C2 Pb1 Si1 in R3m, (11-20) face, 6.8 Å thick; GGA-PBE; mean NN distance: 1.844 Å; separation of the film's two opposite outermost atomic planes: 6.849 Å; shortest nearest-neighbor distance: 1.386 Å
C1 Cs1 N1 in Amm2, (010) face, 11.5 Å thick; r²SCAN; mean NN distance: 1.869 Å; separation of the film's two opposite outermost atomic planes: 8.877 Å; shortest nearest-neighbor distance: 1.171 Å